crystal  functional  height of Rh above the clean surface's top atoms [Å]  displacement of Rh from the lattice site [Å]  distance from Rh to the nearest Si [Å]  distance from Rh to the nearest Ru [Å]  Bader charge of Rh [e]  largest displacement of a host atom [Å]
Rh_Ru in RuSi(110) (CsCl type, Ru/Si termination, depth 4.2 Å)  rev-vdW-DF2  -4.26  0.02  2.54  2.87  -0.72  0.04